amorphous In-Ga-Zn-O (In:Ga:Zn = 1:2:1), O vacancy (charge +1; the missing O was bonded to 1 In and 2 Ga; nearest metals Ga at 1.6 Å, Ga at 2.8 Å, In at 2.8 Å, In at 2.9 Å and Zn at 3.2 Å) | HSE06 on r2SCAN geometries (remark: not checked against measurements; a learned potential made the glass; this form is never the stable one in HSE06) | standard deviation of the full EPR spectrum due to In, Ga and H hyperfine splittings 132.5 mT | standard deviation of the complete electron paramagnetic resonance line shape from hyperfine coupling to all indium, gallium and hydrogen nuclei but the single largest contributor 19.2 mT | spin delocalization (participation ratio, fraction of the ~170-atom cell) 0.020
low-density amorphous InGaZnO₄ (5.24 g/cm³), O vacancy (charge +1; the missing O was bonded to 1 In and 2 Zn; nearest metals Zn at 1.7 Å, In at 2.2 Å, Zn at 2.3 Å, Zn at 3.7 Å and In at 4.0 Å) | LAK on r2SCAN geometries (remark: not checked against measurements; a learned potential made the glass; this form is never the stable one in HSE06) | standard deviation of the full EPR spectrum due to In, Ga and H hyperfine splittings 298.4 mT | standard deviation of the complete electron paramagnetic resonance line shape from hyperfine coupling to all indium, gallium and hydrogen nuclei but the single largest contributor 10.4 mT | spin delocalization (participation ratio, fraction of the ~170-atom cell) 0.044